{"formula": "tetragonal thallium indium telluride", "sg": "I4/mcm", "xc": "LDA", "formation energy per atom [eV atom⁻¹]": -0.34}
{"formula": "InLuO3", "sg": "R-3c", "xc": "SevenNet-l3i5 (machine-learned potential)", "formation energy per atom [eV atom⁻¹]": -2.48}
{"formula": "BaScGeH", "sg": "P-6m2", "xc": "r²SCAN", "formation energy per atom [eV atom⁻¹]": -0.67}
{"formula": "GaBP2", "sg": "P3m1", "xc": "PBEsol", "formation energy per atom [eV atom⁻¹]": -0.15}
{"formula": "W2Zr", "sg": "Fd-3m", "xc": "PET-OMAD-S (machine-learned potential)", "formation energy per atom [eV atom⁻¹]": -0.13}
{"formula": "Al3NiAg", "sg": "P3m1", "xc": "PET-OMat-S (machine-learned potential)", "formation energy per atom [eV atom⁻¹]": -0.31}
{"formula": "NiW3", "sg": "Pm-3m", "xc": "PBE", "formation energy per atom [eV atom⁻¹]": 0.18}
{"formula": "delafossite copper(I) aluminate", "sg": "R-3m", "xc": "PBEsol", "formation energy per atom [eV atom⁻¹]": -2.16}
{"formula": "ZnCd2Se3", "sg": "I-4m2", "xc": "PBEsol", "formation energy per atom [eV atom⁻¹]": -0.58}
{"formula": "HfSnS4", "sg": "I-4", "xc": "AM05", "formation energy per atom [eV atom⁻¹]": -0.73}
{"formula": "SnCu2Sb", "sg": "P-6m2", "xc": "PBEsol", "formation energy per atom [eV atom⁻¹]": -0.04}
{"formula": "fluorite-type Ga2Au", "xc": "PBE", "formation energy per atom [eV atom⁻¹]": -0.25}
{"formula": "MoTaCN", "sg": "P3m1", "xc": "PBEsol", "formation energy per atom [eV atom⁻¹]": -0.54}
{"formula": "InScN2", "sg": "R-3m", "xc": "r²SCAN", "remark": "doubtful: it includes the strain energy of another functional's geometry", "formation energy per atom [eV atom⁻¹]": -1.05}
{"formula": "MoWGe", "sg": "R3m", "xc": "PW91", "formation energy per atom [eV atom⁻¹]": 0.29}
{"formula": "MoSnSe4", "sg": "I-4", "xc": "PET-OMAD-S (machine-learned potential)", "formation energy per atom [eV atom⁻¹]": -0.15}